Computed values

At the HSE06 level, LuCu4In in F-43m (+3.6% (001) biaxial strain, out-of-plane dimension fixed) shows a calculated band-gap energy of 0.00 eV.

According to r²SCAN, Ba4PC in P2/m has a calculated band-gap energy of 0.00 eV.

According to HSE06, ScIn3BN5 in R3m has a calculated band-gap energy of 1.26 eV.

At the GGA-PBEsol level, SnGe in Pmma shows a calculated band-gap energy of 0.00 eV.

According to HSE06@PBE, KAuSe in Cmcm has a calculated band-gap energy of 2.72 eV.

At the SCAN+rVV10 level, Mo2Ti3Mn in R-3m shows a calculated band-gap energy of 0.00 eV.

At the HSE06 level, palmierite-type Ba3Nb2O8 (-1% isotropic strain within the (10-10) plane) shows a calculated band-gap energy of 6.17 eV.

According to r²SCAN, HfMoSi2C4 in P3m1 has a calculated band-gap energy of 0.00 eV.

According to HSE06, HgScAu2Si2 in P-6m2 (+4.5% isotropic strain within the (0001) plane) has a calculated band-gap energy of 0.00 eV.

At the QSGW level, Sc2O2S in P-3m1 (-3% axial strain in the [0001] direction) shows a calculated band-gap energy of 4.67 eV.

According to vdW-DF3-opt2, BeCu2GeSe4 in I-42m has a calculated band-gap energy of 0.00 eV.

At the HSE12s level, HfTiNbSe6 in R3 shows a calculated band-gap energy of 0.00 eV.

According to DD-r2SCANH, LaAgCdAs2 in P3m1 (keeping the LaAgCdP2 lattice) has a calculated band-gap energy of 1.07 eV.

According to HSE06, MgZn5O6 in P3m1 has a calculated band-gap energy of 2.75 eV.

According to r²SCAN, LiBSe2 in I-42d (at p = 3 GPa) has a calculated band-gap energy of 2.22 eV.

According to OFR2, In4AlP4Sb in Imm2 (+0.75% axial strain in the [010] direction) has a calculated band-gap energy of 0.45 eV.